DFT results

At the AM05 level, monoclinic P2 Sb1 Se1 Y4 (space group P2/m, #10) shows a DOS near EF (about ±0.2 eV) of 0.255 states/eV per atom. At the optB88-vdW level, tetragonal Al1 In2 Y1 (space group P4/mmm, #123) (remark: doubtful) shows a DOS near EF (about ±0.2 eV) of 0.460 states/eV per atom and an average Fermi velocity of 6.527 10⁵ m/s. According to r²SCAN, Sc2GeSnO6 (space group R3) has a lowest ω_opt(Γ) (< 0 if imaginary) of 92.25 cm-1, a mean high-frequency relative permittivity of 5.049, a direction-averaged n(0) of 2.247 and a Δn (ne − no) of -0.056. According to DD-PBE0, orthorhombic ordered Mg0.5Hg0.5Te (space group Pmn21, #31) (at 3 gigapascals) has a calculated minimum direct band gap of 1.518 eV.